compound  space group  system  functional  workfunction [eV]
(110) FePd₂Cu surface  No. 123  5.8 Å film  optPBE-vdW  4.9